Calculated properties

| Crystal | Symmetry | System | Theory | Lattice parameter a [angstrom] | Lattice parameter c [angstrom] | ρ_calc [g/cm³] | Mean nearest-neighbor separation [angstrom] | Shortest S–neighbor distance in the first coordination shell [angstrom] | Distance from sulfur to the furthest atom in its first coordination sphere [angstrom] | measured |
|---|---|---|---|---|---|---|---|---|---|---|
| chalcopyrite silver indium sulfide | I-42d, No. 122 | +1.5% biaxial strain in the (001) plane | DFT-HSE06 | 6.000 | 11.11 | 4.766 | 2.507 | 2.478 | 2.594 | unstrained AgInS2 (chalcopyrite, I-42d): a = 5.82 Å (300 K), density = 5 g/cm³ (low-temperature form) |